compound	space group	method	result
Rh<sub>2</sub>PtZn<sub>4</sub>	I4/mmm, No. 139	r2SCAN meta-GGA	(ρλ)_max (worst transport axis) 26.2 ×10⁻¹⁶ Ω m²
Sc<sub>2</sub>Pt<sub>4</sub>InGe	Amm2, No. 38	r2SCAN meta-GGA	(ρλ)_max (worst transport axis) 44.8 ×10⁻¹⁶ Ω m²
Zr<sub>2</sub>V<sub>12</sub>P<sub>7</sub>	P-6, No. 174	r2SCAN meta-GGA	(ρλ)_max (worst transport axis) 43.2 ×10⁻¹⁶ Ω m²; spin polarization P of the electric current -2 %
Ti<sub>4</sub>C<sub>2</sub>AsTe	P-6m2, No. 187	r2SCAN meta-GGA	(ρλ)_max (worst transport axis) 33.1 ×10⁻¹⁶ Ω m²